Simulation summary

silicon, tin–carbon defect pair (Sn_Si–C_i), charge 0, Cs symmetry, local vibrational mode: the 3rd highest of 3, mostly of atoms other than the defect's C by HSE06 at r2SCAN's lattice => harmonic vibrational frequency (64-site supercell, single k-point) 545 cm^-1
α-cristobalite SiO2(101) with 4.9 single silanols per nm², band of the symmetric C-H stretch of CH3 bonded to C (one mode per cell) at the reacting site after the step O-H* + Si(nPr)(OMe)3 → O-Si(nPr)(OMe)2* + MeOH, 1.6 nm² cell by r2SCAN+rVV10 (remark: such values missed their lab check in r2SCAN+rVV10; the product may have lower forms) => vibrational frequency in the harmonic approximation 3009 cm^-1, Morse estimate of the anharmonic vibrational wave number 2881 cm^-1, harmonic frequency with H replaced by D 2164 cm^-1